Computed values

EAM (force field) gives monoclinic CoPtNi₂ (space group P2/m) a mean atomic volume of 11.6 Å^3/atom.
LDA predicts that CoNi3Al8 (space group C2/m) has a mean atomic volume of 14.5 Å^3/atom.
LDA (VWN) predicts that orthorhombic Cs₂LiBi (space group Cmcm) has a theoretical band gap of 0.38 eV.
PBEsol predicts that a sheet of FeBr2 (two layers, parallel, Br over Br) has a N(E) within ~0.2 eV of E_F of 0.898 states/eV per atom, a spin polarisation near the Fermi level of -100 % and a largest single-site spin moment (m_max) of 3.487 Bohr magnetons.
PBE+D3(BJ) gives a sheet of NbSeTe a N(E) within ~0.2 eV of E_F of 1.035 states/eV per atom.
PBE+D3(BJ) gives trigonal In₂SbAs (space group P3m1) (1/1 superlattice) a mean atomic volume of 31.5 Å^3/atom.
PBE+D3 gives a 2D sheet of Sb₂SSeTe a theoretical band gap of 0.94 eV.
LDA gives monoclinic HfZrTaNbSe₈ (space group P2/m) (1/1 superlattice) a N(E) within ~0.4 eV of E_F of 0.443 states/eV per atom.